Calculated properties

HISS run on BaAg₂SiS₃Se [P1] (remark: doubtful) finished: mean atomic volume = 23.9 Å³ per atom
GGA-PBEsol run on RbHS [P2₁/m], biaxial ε∥ = -0.75%, (010) plane finished: E_strained − E_unstrained = 0.194 meV per atom, avg. in-plane stress (+ = tension) = -0.162 GPa
optPBE-vdW run on ordered BCl₁.₅I₁.₅ [P6̄], at p = 0.5 GPa finished: mean atomic volume = 33.7 Å³ per atom
r²SCAN run on CrAl₄ [Im3̄m] finished: frequency of the lowest Γ-point optical mode (negative values denote imaginary frequencies) = 46.35 cm-1
GGA-PBEsol run on CsRbMg2As2 [P4mm] finished: direction-averaged hole mass mh (harmonic mean) = 0.602 m0, Hill-averaged shear modulus GH = 16.03 GPa, VRH Young's modulus = 38.81 GPa, C11 = 61.52 GPa, C12 = 7.69 GPa
mBEEF run on CoNi₅ [P4/mmm], +0.8% [110] uniaxial strain finished: D(E) averaged from about 0.2 eV below to about 0.2 eV above EF = 1.006 states/eV per atom, spin polarization around the Fermi energy = -74.14 %, largest local spin magnetic moment μ_spin = 1.955 μB
r2SCAN+rVV10 run on Co₂Si [P6̄2m], lattice parameters set to Pd₂Si values finished: magnetization M = 1.05 Bohr magnetons per atom
HSE run on CaScZn4 [F-43m] finished: D(E) averaged from about 0.2 eV below to about 0.2 eV above EF = 0.347 states/eV per atom